Computed values

Formula  System  Theory  Remark  Harmonic wavenumber of the lowest mode in the band [1/cm]  Maximum harmonic wavenumber among the band's modes [1/cm]
low-cristobalite SiO₂(101) (single-silanol coverage: 4.9 nm⁻²)  band of the skeletal bend at CH bonded to two C and Hf (the lower in wavenumber of 2 such; 4 modes per cell) at the reacting site after the step O-Hf(C5H5)2Cl* + H2O → O-Hf(C5H5)2(OH)* + HCl (earlier: HfCp2Cl2 binds at O-H and loses Cl as HCl), 1.6 nm² cell  r2SCAN+rVV10  such values missed their lab check in r2SCAN+rVV10; the product may have lower forms  628  640